{"formula": "Al1 Zr1", "sg": "#63", "case": "vacant zirconium site (VZr)", "xc": "RPBE + transition-state theory with r2SCAN vibrations", "remark": "the same calculation in r2SCAN missed its lab check on diffusion in compounds; its lowest form is Al vacancy plus Al on Zr's site", "log10 of the defect diffusion coefficient along the c axis in cm²/s at 300 °C": -15.8}
{"formula": "Co1 Si1", "sg": "#198", "case": "Co_Si-V_Si pair", "xc": "PBEsol + transition-state theory with r2SCAN vibrations", "remark": "the same calculation in r2SCAN missed its lab check on diffusion in compounds; uses lower magnetic states in which it wasn't relaxed", "base-10 logarithm of the defect diffusivity in cm²/s at 300 °C": -12.2}
{"formula": "vacancy left by removing one Hf atom from the Hf/Si-terminated (110) surface of FeB-type HfSi", "case": "bulk-truncated surface", "xc": "r2SCAN + transition-state theory with r2SCAN vibrations", "remark": "this method missed its lab check on pure metals' adatoms; another, rearranged cut of this plane is lower; this ideal face wouldn't be stable in equilibrium", "log₁₀(D_∥ / cm² s⁻¹) of the defect at 300 °C, parallel to [001]": -34.1}
{"formula": "Pd2 Si1", "sg": "#189", "case": "Si_Pd-V_Pd pair", "xc": "RPBE + transition-state theory with r2SCAN vibrations", "remark": "the same calculation in r2SCAN missed its lab check on diffusion in compounds; its lowest form is 2 × Pd vacancy plus Si interstitial; the vibrations may not be converged with the k-points; a lower path may exist; the crystal distorts easily, so it may depend on the cell; may be far off, as the crystal is nearly unstable", "log10 D_defect (cm²/s) at 300 °C, in-plane (⊥ c)": -10.5}
{"formula": "Al6Re", "sg": "Cmcm", "case": "Re vacancy", "xc": "RPBE + transition-state theory with r2SCAN vibrations", "remark": "the same calculation in r2SCAN missed its lab check on diffusion in compounds; a lower path may exist; may not be converged with the cell's size", "log₁₀ of the defect's own diffusivity parallel to b (cm²/s, not multiplied by defect concentration) at 300 °C": -35.6}
{"formula": "V_Ni on NiAl(111) (CsCl prototype, Al termination)", "case": "unreconstructed, termination with the lowest surface energy", "xc": "PBEsol + transition-state theory with r2SCAN vibrations", "remark": "the same calculation in r2SCAN missed its lab check on pure metals' adatoms; this ideal face wouldn't be stable in equilibrium", "log10 of the single-defect diffusivity in cm² s⁻¹ at 300 °C": -17.7, "log10 of the mass-transfer surface diffusivity δ_s·D_s in cm^3/s at 100 °C, stoichiometric composition": -48.0, "log10 of the mass-transfer surface diffusivity δ_s·D_s in cm^3/s at 300 °C, stoichiometric composition": -34.0, "log10 of the mass-transfer surface diffusivity δ_s·D_s in cm^3/s at 400 °C, stoichiometric composition": -30.2}
{"formula": "Al1 Pd1", "sg": "#198", "case": "vacant palladium site (VPd)", "xc": "r2SCAN + transition-state theory with r2SCAN vibrations", "remark": "this method missed its lab check on diffusion in compounds", "base-10 logarithm of the defect diffusivity in cm²/s at 300 °C": -18.5}
{"formula": "Al vacancy on Al-terminated L12 Al3Sc(210)", "case": "unreconstructed, termination with the lowest surface energy", "xc": "r2SCAN + transition-state theory with r2SCAN vibrations", "remark": "this method missed its lab check on pure metals' adatoms; its lowest form is 2 × Al vacancy plus Al adatom; a lower form of the defect may exist; uses lower magnetic states in which it wasn't relaxed; this ideal face wouldn't be stable in equilibrium", "log₁₀(D_∥ / cm² s⁻¹) of the defect at 300 °C, parallel to [001]": -7.0}
{"formula": "V_Si on CaSi(010) (CrB prototype, Ca termination)", "case": "unreconstructed, termination with the lowest surface energy", "xc": "r2SCAN + transition-state theory with r2SCAN vibrations", "remark": "this method missed its lab check on pure metals' adatoms; uses lower magnetic states in which it wasn't relaxed", "log₁₀(D_∥ / cm² s⁻¹) of the defect at 300 °C, parallel to [001]": -19.5, "common logarithm of the surface mass-transport product δD (cm³/s) for diffusion along [001] in stoichiometric material at 100 °C": -50.7, "common logarithm of the surface mass-transport product δD (cm³/s) for diffusion along [001] in stoichiometric material at 300 °C": -36.1, "common logarithm of the surface mass-transport product δD (cm³/s) for diffusion along [001] in stoichiometric material at 400 °C": -32.0}
{"formula": "Si1 Y1", "sg": "#63", "case": "vacant silicon site (VSi)", "xc": "RPBE + transition-state theory with r2SCAN vibrations", "remark": "the same calculation in r2SCAN missed its lab check on diffusion in compounds", "log10 of the defect diffusion coefficient along the c axis in cm²/s at 300 °C": -9.3}
{"formula": "Al1 Re2", "sg": "#139", "case": "rhenium–aluminum divacancy", "xc": "RPBE + transition-state theory with r2SCAN vibrations", "remark": "the same calculation in r2SCAN missed its lab check on diffusion in compounds; a lower path may exist", "log10 of the defect diffusion coefficient along the c axis in cm²/s at 300 °C": -37.8}
{"formula": "CuAl", "sg": "C2/m", "case": "Cu on Al's site paired with one Al vacancy, cell with β = 125°", "xc": "r2SCAN + transition-state theory with r2SCAN vibrations", "remark": "this method missed its lab check on diffusion in compounds; its lowest form is Cu vacancy plus 2 × Cu on Al's site; a lower path may exist; the path runs obliquely to this direction", "log10 of the defect diffusion coefficient along the c axis in cm²/s at 300 °C": -14.6}